Computed values

Crystal  Space group  Case  Theory  Remark  Result
beta-gallium(III) oxide  C2/m  Ga-site Ca complexed with O-site Cl, charge +1, spin 1/2, on the O site with 3 Ga at a mean 1.91 Å and the Ga site with 6 O at a mean 2.00 Å, about C1 symmetry, nucleus: O with 2 Ga at 1.91 to 2.07 Å and 1 Ca at 2.36 Å, with the most spin  hybrid DFT (HSE06)  -  ¹⁷O isotropic hyperfine coupling constant -52.1 MHz; ¹⁷O anisotropic hfi parameter (A∥ − a)/2 -129 MHz; C_Q(¹⁷O) -14.2 MHz; asymmetry of the EFG tensor 0.56; site spin magnetisation (Voronoi-cell integration) 0.873 electrons; site-projected net spin of s character (PAW sphere) 0.013 electrons
monoclinic zirconium dioxide  -  Zr-site Si complexed with Zr-site Si, charge +1, spin 1/2, about C1 symmetry, nucleus: O with 1 Si at 1.65 Å and 2 Zr at 2.18 to 2.72 Å, 2.13 Å from the atom with the most spin  PBEsol on HSE06 geometries  -  ¹⁷O isotropic hyperfine coupling constant -51.7 MHz; ¹⁷O anisotropic hfi parameter (A∥ − a)/2 -55.7 MHz; C_Q(¹⁷O) 4.89 MHz; site spin magnetisation (Voronoi-cell integration) 0.348 electrons
HfZrO₄ (HZO)  Pc  Zr-site Al complexed with Zr-site Al, polar orthorhombic phase, Hf and Zr in alternate (001) planes, charge -1, spin 1/2, about C1 symmetry, nucleus: O with 1 Al at 2.04 Å, 1 Zr at 2.04 Å, 1 Hf at 2.14 Å and 1 O at 2.24 Å, 2.24 Å from the atom with the most spin  r²SCAN on HSE06 geometries  this charge is never the stable one; in a test radical the isotropic part was over 25% off the all-electron value  ¹⁷O isotropic hyperfine coupling constant -68.2 MHz; ¹⁷O anisotropic hfi parameter (A∥ − a)/2 -38.1 MHz
ZrSiO4  I41/amd  P on Si's site next to P on Si's site, charge +1, spin 1/2, about Cs symmetry, nucleus: O with 1 P at 1.52 Å and 2 Zr at 2.27 to 2.34 Å, 2.27 Å from the atom with the most spin  r²SCAN on HSE06 geometries  this charge is never the stable one; in a test radical the isotropic part was over 25% off the all-electron value  ¹⁷O isotropic hyperfine coupling constant 3.04 MHz; ¹⁷O anisotropic hfi parameter (A∥ − a)/2 -0.38 MHz
baddeleyite-type hafnia  -  Hf-site La complexed with Hf-site Si, charge 0, spin 1/2, about C1 symmetry, nucleus: O with 1 O at 2.10 Å and 3 Hf at 2.11 to 2.17 Å, with the most spin  hybrid DFT (HSE06)  a lower, rearranged state exists  ¹⁷O isotropic hyperfine coupling constant -75.9 MHz; ¹⁷O anisotropic hfi parameter (A∥ − a)/2 -88.5 MHz; C_Q(¹⁷O) -7.61 MHz; asymmetry of the EFG tensor 0.18; site spin magnetisation (Voronoi-cell integration) 0.538 electrons; site-projected net spin of s character (PAW sphere) 0.013 electrons
alpha-quartz GeO2  P3121  Al on Ge's site next to N on O's site, charge +1, spin 1/2, about C1 symmetry, nucleus: O with 1 Al at 1.70 Å and 1 Ge at 1.71 Å, 2.56 Å from the atom with the most spin  hybrid DFT (HSE06)  -  ¹⁷O isotropic hyperfine coupling constant -18.2 MHz; ¹⁷O anisotropic hfi parameter (A∥ − a)/2 -2.52 MHz; C_Q(¹⁷O) -5.39 MHz; asymmetry of the EFG tensor 0.48; site spin magnetisation (Voronoi-cell integration) 0.015 electrons; site-projected net spin of s character (PAW sphere) 0.002 electrons
corundum (aluminum oxide)  -  Al-site Pt, charge +2, spin 1/2, about C1 symmetry, nucleus: O with 3 Al at 1.87 to 2.02 Å and 1 Pt at 1.96 Å, 1.96 Å from the atom with the most spin, mean of 2 alike  hybrid DFT (HSE06)  -  ¹⁷O isotropic hyperfine coupling constant -4.02 MHz; ¹⁷O anisotropic hfi parameter (A∥ − a)/2 -7.05 MHz; C_Q(¹⁷O) -7.15 MHz; asymmetry of the EFG tensor 0.43; site spin magnetisation (Voronoi-cell integration) 0.036 electrons; site-projected net spin of s character (PAW sphere) 0.001 electrons
alpha-quartz SiO2  P3221  P on Si's site next to S on O's site, charge 0, spin 1/2, about C1 symmetry, nucleus: O with 2 Si at 1.61 Å, 4.81 Å from the atom with the most spin  DD-PBE0 on HSE06 geometries  this charge is never the stable one  ¹⁷O isotropic hyperfine coupling constant -8.51 MHz; ¹⁷O anisotropic hfi parameter (A∥ − a)/2 -1.57 MHz; C_Q(¹⁷O) -5.73 MHz; site spin magnetisation (Voronoi-cell integration) 0.016 electrons